Simulation summary

Au3 Cu2 In1 [P-6m2, no. 187] | DFT-HSE06 (remark: doubtful: it includes the strain energy of another functional's geometry) | formation energy per atom 0.05 eV per atom
BaLa2Co [R3m] | MACE-MPA-0 (machine-learned potential) (remark: without LO-TO splitting) | highest phonon wavenumber at q = 0 (without LO–TO splitting) 132 1/cm
Hf3Zn2Ga [P-3m1] | PET-OMat-S (machine-learned potential) | formation energy per atom -0.24 eV per atom
V3B4 [Immm], +2% uniaxial strain along [100], other dimensions held | HISS | calculated band gap 0.00 eV